First-principles data

At the hybrid DFT (HSE06) level, the B interstitial in monoclinic HfO2 (space group P21/c) (net spin 1 μB at charge +2 and 0 μB at charge +1, in a metastable form at charge +2) (remark: one charge is never the lowest (negative U); the host also self-traps holes; such values missed their lab check) shows an emission FWHM at 0 K for hole capture in charge state +1 of 0.58 eV.
At the DFT (r2SCAN) level, the Ta interstitial in Si-I (net spin 1 μB at charge 0 and 0 μB at charge -1) (remark: such values missed their lab check) shows an emission FWHM at 0 K for hole capture in charge state -1 of 0.10 eV.